With r2SCAN, we obtain for the (100) facet of tetragonal Rh2Pd [I4/mmm, #139] (film thickness 6.7 Å) a calculated band gap of 0.00 eV.
With HSE06, we obtain for the (100) facet of tetragonal NbCuAl [I4mm, #107] (film thickness 7.2 Å) a density of states within about 0.2 eV of the Fermi level of 0.468 states/eV per atom.
With PET-OMat-S (machine-learned potential), we obtain for monoclinic Ga3SiCPN2 [Pm, #6] a longitudinal speed of sound in a polycrystal of 7.205 km/s, a transverse speed of sound in a polycrystal of 4.228 km/s and an elastic Debye temperature of 589.1 K.
Calculations on the (100) facet of orthorhombic BaEu2NiO5 [Immm, #71] (film thickness 3.8 Å) with HSE06 (remark: doubtful) yield an electron affinity of 2.43 eV.